| crystal | space group | method | remark | highest zone-center phonon frequency [cm-1] |
|---|---|---|---|---|
| CaMgGe | F4̄3m | PBE+D3 | without LO-TO splitting | 234 |
| ScNbO₄ | P4̄m2 | MACE-MPA-0+D3(BJ) (machine-learned potential) | without LO-TO splitting | 632 |